Compound, Space group, Case, Functional, Remark, Result
Ba₂S, P4/nmm, "neutral S self-interstitial (Sᵢ), 24-atom cell", DFT-r2SCAN, -, density of states within about 0.4 eV of the Fermi energy 0.724 states/eV per atom
Sc₂SbBi, P6₃/mmc, "Cd replacing Sc (Cd_{Sc}), 1 in 16", DFT (LDA), -, density of states within about 0.4 eV of the Fermi energy 0.296 states/eV per atom
Y8CSe3S4, R-3m, "La substituting for Y (next to 3 S and 3 Se), 1 in 16", DFT-HSE06, -, density of states within about 0.4 eV of the Fermi energy 0.296 states/eV per atom
TiMo₂NbS₈, Imm2, "neutral Mo vacancy defect (v_{Mo}), 24-atom cell", GAM, "doubtful: the cell, or its vacuum, may be too small for this result", density of states within about 0.4 eV of the Fermi energy 0.411 states/eV per atom; electron spin polarization in an energy window around E_F 19.57 %; net spin magnetization integrated over the cell 2.569 μ_B
Ag₄Mn₃Te₈, R3̄m, "Al replacing Mn (Al_{Mn}), 1 in 6", DFT (LDA), -, density of states within about 0.4 eV of the Fermi energy 0.477 states/eV per atom; electron spin polarization in an energy window around E_F 37.27 %; net spin magnetization integrated over the cell 18 μ_B; largest local spin magnetic moment μ_spin 4.147 μ_B
HfNi₆Ge₆, P6/mmm, -, BEEF-vdW, -, density of states within about 0.4 eV of the Fermi energy 0.581 states/eV per atom
YbRh2, Fd-3m, "Ir substituting for Rh, 1 in 16", DFT-HSE06, -, density of states within about 0.4 eV of the Fermi energy 1.324 states/eV per atom; electron spin polarization in an energy window around E_F -13.17 %; largest local spin magnetic moment μ_spin 0.206 μ_B
Hf19TiN8, P1, -, r2SCAN-L, -, density of states within about 0.4 eV of the Fermi energy 0.559 states/eV per atom